At the OFR2 level, a neutral hafnium antisite on the bismuth site (Hf_Bi) in Hf-Ga-Bi compound Hf6GaBi2 (P-62m) (vs. pure elements, 27 atoms/cell) (remark: doubtful: it includes the strain energy of another functional's geometry) shows an E_form of 2.36 eV.

According to r2SCAN, a neutral titanium monovacancy (V_Ti) (site 3 of 3) in HfTi6SiC4 (P-6m2) (vs. pure elements, 48 atoms/cell) has an E_form of 7.54 eV.

At the HSE06 level, a neutral Zr-on-Mg antisite (site 1 of 5) in CaMg14Zr (P4/mmm) (32-atom cell, from the pure elements) (remark: doubtful: it includes the strain energy of another functional's geometry) shows an E_form of 0.04 eV.

According to MACE-MPA-0 (machine-learned potential), a neutral Li interstitial in SmC3O6H3 (R3m) (26-atom cell, from the pure elements) has an E_form of -0.87 eV.

At the PBEsol level, a neutral zinc monovacancy (V_Zn) (site 2 of 3) in Sc-Ag-Zn compound Sc4AgZn5 (P4/mmm) (vs. pure elements, 40 atoms/cell) shows an E_form of 1.43 eV.

According to PET-OMat-S (machine-learned potential), a neutral palladium monovacancy (V_Pd) in potassium sodium palladium sulfide (KNaPdS2) (Cmc2_1) (vs. pure elements, 50 atoms/cell) has an E_form of 2.48 eV.

At the r2SCAN level, the neutral oxygen self-interstitial (O_i) in copper(II) chromite (CuCr2O4) (Fd-3m) (vs. pure elements, 28 atoms/cell) shows an E_form of 2.07 eV.

At the r²SCAN+rVV10 level, a neutral Cu-on-B antisite in CuB2SnO6 (P-1) (30-atom cell, from the pure elements) (remark: doubtful: it includes the strain energy of another functional's geometry) shows an E_form of 7.04 eV.

According to r²SCAN+rVV10, a neutral nickel antisite on the iron site (Ni_Fe) in Fe-Ir-Ni compound Fe2Ir9Ni (P4/mmm) (vs. pure elements, 48 atoms/cell) (remark: doubtful: the cells may be in different spin or electronic states, so their differences needn't come from the stated change) has an E_form of -4.29 eV.

According to PBEsol, a neutral sulfur monovacancy (V_S) (site 2 of 4) in CdHgSSe (Cm) (vs. pure elements, 32 atoms/cell) has an E_form of 1.70 eV.

According to PET-MAD-S 1.6 (machine-learned potential), the neutral selenium self-interstitial (Se_i) in RaGa2SiSe6 (P1) (vs. pure elements, 30 atoms/cell) has an E_form of 1.63 eV.

According to HSE06, a neutral tellurium monovacancy (V_Te) (site 2 of 2) in Y8Si3PTe4 (R-3m) (vs. pure elements, 32 atoms/cell) (remark: doubtful: it includes the strain energy of another functional's geometry) has an E_form of 4.21 eV.

At the HSE06 level, a neutral tin monovacancy (V_Sn) in calcium tin phosphide (Ca4SnP) (P4/mmm) (vs. pure elements, 24 atoms/cell) (remark: doubtful: it includes the strain energy of another functional's geometry) shows an E_form of 3.39 eV.

According to PBEsol, a neutral gold antisite on the magnesium site (Au_Mg) (11-fold site) in Mg-Au-Zn compound Mg4Au2Zn (R-3m) (vs. pure elements, 28 atoms/cell) has an E_form of 0.17 eV.

At the PBEsol level, a neutral magnesium monovacancy (V_Mg) (site 5 of 5) in Mg-In-Sn compound Mg12InSn3 (P4/mmm) (vs. pure elements, 32 atoms/cell) (remark: doubtful) shows an E_form of 0.68 eV.

According to r2SCAN, the neutral lanthanum self-interstitial (La_i) in La2PoH4 (R-3m) (vs. pure elements, 49 atoms/cell) has an E_form of 4.09 eV.